Calculated properties

When an In atom (neighbours O at 2.13, 2.13, 2.14, 2.20, 2.21 and 2.31 Å; nearest metal Ga at 3.00 Å; 5.85 Å from the defect) at an O vacancy holding one H (charge 0; as H on metal; the missing O was bonded to 1 In and 2 Ga; nearest metals Ga at 1.8 Å, Ga at 1.9 Å, In at 2.5 Å, In at 3.3 Å and Ga at 3.4 Å) in a-InGaO (In:Ga = 1:2) is calculated with HSE06 on r2SCAN geometries (remark: a learned potential made the glass; this form is never the stable one in HSE06), the N$_{s}$↑ − N$_{s}$↓ in the atom's PAW sphere is 0.002 electrons, the α minus β p-electron population in the atom's PAW sphere is 0.002 electrons and the atomic d spin population ρ$_{d}$ within the PAW radius is 0.001 electrons.
When an O atom (neighbours Ga at 1.87 Å (which has 3 O), In at 2.04 Å (5 O), In at 2.27 Å (5 O), Zn at 2.31 Å (4 O); 2.82 Å from the defect) at an O vacancy holding one H (charge 0; as H on metal; the missing O was bonded to 3 In and 1 Zn; nearest metals Zn at 1.8 Å, In at 2.2 Å, In at 2.4 Å, In at 2.6 Å and Zn at 3.0 Å) in a-InGaZnO$_{4}$ is calculated with HSE06 on r2SCAN geometries (remark: a learned potential made the glass; it may ionize in a larger cell; this form is never the stable one in HSE06), the N$_{s}$↑ − N$_{s}$↓ in the atom's PAW sphere is 0.010 electrons and the α minus β p-electron population in the atom's PAW sphere is 0.065 electrons.